Task: estimate the DFT-HSE06 result for HgMg$_2$O$_3$ [P2/m] (fixed Mg$_2$CdO$_3$ cell).
Answer: theoretical band gap 1.0 eV

Q: What does HSE12s give for C$_4$H$_2$N$_2$Se$_4$ [P2$_1$/c] (4.5 GPa)?
A: The theoretical band gap is 0.0 eV.

Task: estimate the AM05 result for Al$_4$CuNiRh$_2$ [Amm2].
Answer: theoretical band gap 0.0 eV

Q: What does HSE06+D3(BJ) give for Nb2Se [P4/nmm] (-1% biaxial strain in the (001) plane)?
A: The theoretical band gap is 0.0 eV.

Task: estimate the TASK result for K2Ag2TiSe4 [C222].
Answer: theoretical band gap 2.0 eV

Q: What does DFT-PBEsol give for TaGaPb$_4$O$_8$ [Cmmm] (2 GPa)?
A: The theoretical band gap is 1.6 eV.

Q: What does optB88-vdW give for Au$_3$Lu$_2$Y [P4/mmm] (fixed YSc$_2$Au$_3$ cell)?
A: The theoretical band gap is 0.0 eV.

Task: estimate the vdW-DF-C09 result for C$_2$I$_4$ [P2$_1$/c] (2 GPa).
Answer: theoretical band gap 2.3 eV

Q: What does PBEsol0 give for Rb$_2$SBr$_4$ [I4/mmm] (strained +1.5% in shear between [100] and [001])?
A: The theoretical band gap is 3.8 eV.

Task: estimate the DFT-HSE06 result for Bi$_4$SnS$_7$ [Cm] (uniaxial strain ε = -3% along [100]).
Answer: theoretical band gap 0.9 eV

Q: What does evGW0@r²SCAN give for Ca3Ga2O6 [I4/mmm] (remark: doubtful: the differences between the cells may be largely numerical noise or rounding)?
A: The theoretical band gap is 3.7 eV.

Q: What does r²SCAN+D3(BJ) give for C4H6Cl10Si4 [P-1] (remark: doubtful: the cell isn't fully relaxed)?
A: The theoretical band gap is 5.7 eV.